First-principles data

| crystal | symmetry | system | method | remark | γ<sub>surf</sub> [J/m²] |
|---|---|---|---|---|---|
| PbSn (100) surface | Pmma, No. 51 | slab thickness = 4.7 Å | PBE+SOC | doubtful: it includes the strain energy of another functional's geometry | 0.25 |
| TaGeSi | P3212 | (0001) surface, 8.9 Å film | DFT (PBEsol) | - | 2.29 |